{"compound": "tetragonal Fe2YSi2(100)", "space_group": "#139", "system": "3.9 Å thick film", "method": "revPBE", "remark": "doubtful", "work function [eV]": 4.18}
{"compound": "α-stannous oxide", "space_group": "#129", "system": "2D slab, 4 monolayers", "method": "optB88-vdW", "calculated minimum vertical band gap [eV]": 1.995, "experiment": "bulk SnO (P4/nmm): smallest direct gap 2.27 eV"}
{"compound": "cubic SnTa6Ge", "space_group": "#200", "method": "DFT-PBEsol", "remark": "doubtful", "DOS within ~0.4 eV of E_F [states/eV per atom]": 0.888}
{"compound": "TaWO4", "space_group": "Cmmm", "system": "Cl substituting for O (next to 1 Ta and 2 W), 6.25% Cl", "method": "DFT-PBEsol", "average distance from the dopant site to its 3 nearest neighbors [Å]": 2.418}